DFT results

With rev-vdW-DF2, we obtain for SiCl2 on clean C54-TiSi2(001) (0.64 intact molecules per nm²) (remark: the thin slab distorts; the surface is metastable, as it has a lower form; at best metastable, as a reacted form is lower in r2SCAN+rVV10) a nearest adsorbate Si–surface Si bond distance of 2.25 Å.
With rev-vdW-DF2, we obtain for SiBr2Cl adsorbed on Si-terminated hexagonal MoSi2(10-11) (remark: the surface itself rearranges) a nearest-neighbour distance from adsorbate Si to surface Si of 2.36 Å, a smallest bond length between Br of the adsorbate and Mo of the surface of 2.81 Å, a smallest bond length between Br of the adsorbate and Si of the surface of 2.81 Å, an adsorbate Cl–Si bond length of 2.07 Å and a d_max(Si-Br) within the adsorbate of 2.44 Å.